Simulation summary

When the (101) surface of HfAu2 (I4/mmm) (Au termination above Hf) is calculated with r2SCAN, the outward relaxation of surface Au atoms relative to the slab center is -0.02 angstrom.